Computed values

We ran PET-MAD, on structures that it relaxed and DFT didn't on the (001) surface of Pt19Ag6Au5B4 (Pm) (remark: on the PtAg4Au side of (001), C next to Pt, O to Ag and Pt) and found that its dissociative adsorption barrier of gas-phase CO2 (MLIP, on MLIP-relaxed structures) is 1.48 eV, its dissociation barrier of adsorbed CO2 (MLIP, on MLIP-relaxed structures) is 1.74 eV, its energy of the CO2 dissociation transition state, optimised and evaluated with a machine-learned interatomic potential is 1.48 eV and its MLIP energy of adjacent coadsorbed CO2 fragments (MLIP-relaxed structures) is 1.27 eV.